Experimentally, unstrained GeS (orthorhombic, Pnma) has a band gap of 1.65 eV (direct). With GW (G0W0@PBE), we obtain for orthorhombic GeS (Pnma) (+2% biaxial strain in the (100) plane) a calculated VBM–CBM gap of 1.77 eV. With PBE, we obtain for Co3ZnN (Pm-3m) a heat of formation of -0.11 eV/atom.